Calculated properties

loss of one H atom from adsorbed CH4 to the Ru(0001) surface, leaving CH3* and H* by RPBE//rev-vdW-DF2 (remark: not checked against measurements) → reaction energy with each species adsorbed separately 0.01 eV
reaction MoO2(acac)2* + O* → MoO2(acac)* + CH3C(O)2CHC(CH3)O* on Mo(321), acac: acetylacetonate by rev-vdW-DF2 (remark: this method puts whole depositions too far uphill) → reaction energy with each species adsorbed separately -1.05 eV